Computed values

We ran r2SCAN+rVV10 on GeAs4Se4 (P-3m1) and found that its D_calc is 5.60 g/cc, its ΔE vs. competing phases is 70 meV atom⁻¹, its cohesive energy per atom is 3.09 eV per atom and its Fermi-level density of states is 0.02 per eV per atom.
When Fe5SiB2 (I4/mcm, #140) is calculated with DFT (r2SCAN), the D_calc is 6.92 g/cc, the ΔE vs. competing phases is -3 meV atom⁻¹, the cohesive energy per atom is 5.31 eV per atom and the Fermi-level density of states is 0.52 per eV per atom.
When Bi2SiO5 (Cmc21) is calculated with DFT (r2SCAN), the D_calc is 7.82 g/cc, the ΔE vs. competing phases is 11 meV atom⁻¹ and the cohesive energy per atom is 4.91 eV per atom.
When EuY (P-3m1, #164) is calculated with DFT (r2SCAN), the D_calc is 5.43 g/cc, the ΔE vs. competing phases is 18 meV atom⁻¹, the cohesive energy per atom is 3.13 eV per atom and the Fermi-level density of states is 0.63 per eV per atom.
When wurtzite BeTe (P63mc) (no spin) is calculated with r2SCAN+rVV10, the D_calc is 5.03 g/cc and the cohesive energy per atom is 3.64 eV per atom. In experiments on BeTe (F-43m), the density is 5.09 g/cm³ and the cohesive energy is 661 kJ/mol (heats of formation).
We ran DFT (r2SCAN) on Sc5CN4 (I4/m, #87) and found that its D_calc is 4.18 g/cc, its ΔE vs. competing phases is 101 meV atom⁻¹, its cohesive energy per atom is 6.45 eV per atom and its Fermi-level density of states is 0.28 per eV per atom.
When SrRh3Sb2 (C2/m, #12) is calculated with DFT (r2SCAN), the D_calc is 8.77 g/cc, the ΔE vs. competing phases is -3 meV atom⁻¹, the cohesive energy per atom is 4.54 eV per atom and the Fermi-level density of states is 0.50 per eV per atom.
We ran DFT (r2SCAN) on SrPo (P1) (no spin) and found that its D_calc is 5.97 g/cc and its cohesive energy per atom is 3.66 eV per atom. Experiment gives SrPo (halite type, Fm-3m) a density of 6.3 g/cm³.
We ran r2SCAN+rVV10 on AgInGeS4 (I-4) and found that its D_calc is 4.37 g/cc, its ΔE vs. competing phases is 18 meV atom⁻¹ and its cohesive energy per atom is 3.65 eV per atom.
When AgMg2AlSe4 (I-42m, #121) is calculated with r2SCAN+rVV10, the D_calc is 4.12 g/cc, the ΔE vs. competing phases is 10 meV atom⁻¹ and the cohesive energy per atom is 3.75 eV per atom.
When NbMnCo4 (F-43m, #216) is calculated with DFT (r2SCAN), the D_calc is 8.56 g/cc, the ΔE vs. competing phases is 22 meV atom⁻¹, the cohesive energy per atom is 4.87 eV per atom and the Fermi-level density of states is 0.86 per eV per atom.
We ran r2SCAN+rVV10 on NH4PbBr3 (Pnma, #62) and found that its D_calc is 4.52 g/cc, its ΔE vs. competing phases is 8 meV atom⁻¹ and its cohesive energy per atom is 3.15 eV per atom.
We ran r2SCAN+rVV10 on Na2SnSe3 (P2_1/c, #14) and found that its D_calc is 4.07 g/cc, its ΔE vs. competing phases is 28 meV atom⁻¹ and its cohesive energy per atom is 3.23 eV per atom. When Na2SnSe3 (monoclinic) is measured, the density is 3.92 g/cm³ (experimental density).
When NbSi (Pnma, #62) is calculated with DFT (r2SCAN), the D_calc is 6.54 g/cc, the ΔE vs. competing phases is 60 meV atom⁻¹, the cohesive energy per atom is 6.14 eV per atom and the Fermi-level density of states is 0.54 per eV per atom.
When ScGeSe3 (Cmc21) is calculated with r2SCAN+rVV10, the D_calc is 4.92 g/cc, the ΔE vs. competing phases is 99 meV atom⁻¹, the cohesive energy per atom is 4.30 eV per atom and the Fermi-level density of states is 0.22 per eV per atom.
We ran DFT (r2SCAN) on Ba3MgTa2O9 (P-3m1) and found that its D_calc is 7.61 g/cc, its ΔE vs. competing phases is -69 meV atom⁻¹ and its cohesive energy per atom is 6.60 eV per atom. When it is measured, the density is 7.637 g/cm³ (perovskite, theoretical density from lattice constants).
When Pd7AgAs2 (I4/mmm, #139) is calculated with DFT (r2SCAN), the D_calc is 10.27 g/cc, the ΔE vs. competing phases is 30 meV atom⁻¹, the cohesive energy per atom is 4.01 eV per atom and the Fermi-level density of states is 0.45 per eV per atom.
We ran DFT (LDA) on HfZrN2 (R-3m, #166) and found that its D_calc is 10.87 g/cc, its ΔE vs. competing phases is 25 meV atom⁻¹ and its Fermi-level density of states is 0.31 per eV per atom.
When Cs2Au3Sn2 (R-3m, #166) is calculated with DFT (r2SCAN), the D_calc is 5.78 g/cc, the ΔE vs. competing phases is 323 meV atom⁻¹, the cohesive energy per atom is 2.66 eV per atom and the Fermi-level density of states is 0.43 per eV per atom.
When Sn (F-43m, #216) (spin-paired calculation) is calculated with r2SCAN+rVV10, the D_calc is 5.72 g/cc, the cohesive energy per atom is 3.43 eV per atom and the Fermi-level density of states is 0.244 per eV per atom. Experimentally, Sn (A5, I41/amd) has a density of 7.3 g/cm³ (298 K). Experimentally, Sn (I41/amd) has a cohesive energy of 3.12 eV per atom (0 K).
When TiTaN (Pmn2_1, #31) is calculated with DFT (r2SCAN), the D_calc is 10.58 g/cc, the ΔE vs. competing phases is 42 meV atom⁻¹, the cohesive energy per atom is 7.08 eV per atom and the Fermi-level density of states is 0.25 per eV per atom.
We ran rev-vdW-DF2 on Sb2TeS2 (R3m) and found that its D_calc is 5.39 g/cc and its ΔE vs. competing phases is 25 meV atom⁻¹.
We ran DFT (r2SCAN) on Cu2InO4 (I4_1/a, #88) and found that its D_calc is 7.04 g/cc, its ΔE vs. competing phases is 2 meV atom⁻¹ and its cohesive energy per atom is 4.18 eV per atom.
We ran DFT (r2SCAN) on Nb3GaC2 (P6_3/mmc, #194) and found that its D_calc is 7.72 g/cc, its ΔE vs. competing phases is -12 meV atom⁻¹, its cohesive energy per atom is 6.86 eV per atom and its Fermi-level density of states is 0.26 per eV per atom.
We ran DFT (r2SCAN) on Cu2ZnSiTeS3 (Cm, #8) and found that its D_calc is 4.65 g/cc, its ΔE vs. competing phases is 50 meV atom⁻¹ and its cohesive energy per atom is 3.65 eV per atom.
When BaCu2GeS4 (P3_121, #152) is calculated with r2SCAN+rVV10, the D_calc is 4.53 g/cc, the ΔE vs. competing phases is -1 meV atom⁻¹ and the cohesive energy per atom is 4.33 eV per atom. In experiments on BaCu2GeS4 (trigonal), the density is 4.473 g/cm³ (from lattice parameters, X-ray).
When Hf5ZrN6 (P6_3/mcm, #193) is calculated with DFT (r2SCAN), the D_calc is 12.63 g/cc, the ΔE vs. competing phases is 20 meV atom⁻¹, the cohesive energy per atom is 7.43 eV per atom and the Fermi-level density of states is 0.13 per eV per atom.
When UMn4Al8 (I4/mmm, #139) is calculated with DFT (r2SCAN), the D_calc is 5.52 g/cc, the ΔE vs. competing phases is -7 meV atom⁻¹, the cohesive energy per atom is 3.93 eV per atom and the Fermi-level density of states is 0.44 per eV per atom. When it is measured, the density is 5.6 g/cm³ (ThMn12 type, X-ray density).
We ran r2SCAN+rVV10 on Mg3Cd (Pm-3m) and found that its D_calc is 3.60 g/cc, its ΔE vs. competing phases is 19 meV atom⁻¹, its cohesive energy per atom is 1.74 eV per atom and its Fermi-level density of states is 0.38 per eV per atom.
When YMn2Ge2 (I4/mmm, #139) is calculated with DFT (r2SCAN), the D_calc is 6.31 g/cc, the cohesive energy per atom is 4.26 eV per atom and the Fermi-level density of states is 0.484 per eV per atom. As measured, YMn2Ge2 (ThCr2Si2 type, I4/mmm) has a density of 6.63 g/cm³ (powder, 293 K, from lattice constants, neutron diffraction).
We ran DFT (r2SCAN) on LiSn4Se5 (I4/m, #87) and found that its D_calc is 5.72 g/cc, its ΔE vs. competing phases is 41 meV atom⁻¹, its cohesive energy per atom is 3.29 eV per atom and its Fermi-level density of states is 0.32 per eV per atom.
When C14 MgCo2 is calculated with DFT (r2SCAN), the D_calc is 5.97 g/cc, the ΔE vs. competing phases is 24 meV atom⁻¹, the cohesive energy per atom is 3.70 eV per atom and the Fermi-level density of states is 0.78 per eV per atom.